First-principles data

When CaPb2SnTe4 (P4/mmm) ((001) in-plane biaxial strain of +1.2%) is calculated with PBEsol, the energy relative to the unstrained cell is 3.549 meV/atom and the mean in-plane stress, positive in tension is 1.408 GPa.